{"formula": "the gas-phase reaction CF3Cl → CF2Cl + F", "xc": "PBE0-D3(BJ)", "d_reactant(C-F), leaving ligand [Å]": 1.322, "total Wiberg-Mayer bond order to the leaving ligand": 0.92, "relaxed bond stiffness (inverse compliance) of the bond being cleaved [N/m]": 582, "total Bader charge of the departing ligand in the reactant complex [e]": -0.64, "electronic dissociation energy to unrelaxed fragments [kJ mol⁻¹]": 511}
{"formula": "gas-phase reaction CF3 → CF2 + F", "xc": "PBE0-D3(BJ)", "d_reactant(C-F), leaving ligand [Å]": 1.313, "total Wiberg-Mayer bond order to the leaving ligand": 1.00, "relaxed bond stiffness (inverse compliance) of the bond being cleaved [N/m]": 632, "total Bader charge of the departing ligand in the reactant complex [e]": -0.65, "electronic dissociation energy to unrelaxed fragments [kJ mol⁻¹]": 398}